First-principles data

When a lone W adatom on the In-alloyed Cu(100) surface, with In in 25% of top-layer sites is calculated with RPBE (remark: not checked against measurements; the adatom is metastable, as it's lower once it enters or rearranges the surface; it may sink or react before it hops; functionals disagree on its spin; the added element's arrangement is assumed), the surface migration energy by the hopping mechanism, easiest direction is 0.460 eV and the activation energy for adatom exchange with a surface atom is 0.000 eV.